First-principles data

## InGaZnO4 (amorphous, low density, 4.75 g/cm³), In atom (bonded to 4 O; 3.90 Å from the defect) at interstitial H (charge -1; as H on metal; nearest metals Ga at 1.6 Å, Zn at 2.1 Å, Ga at 3.2 Å, Zn at 3.4 Å and In at 3.7 Å)
DFT-r2SCAN results
remark: such values missed their lab check, which had only other elements; a learned potential made the glass; usually not the lowest form at this charge
¹¹⁵In quadrupolar coupling constant C_Q: 182 MHz
electric field gradient asymmetry parameter: 0.43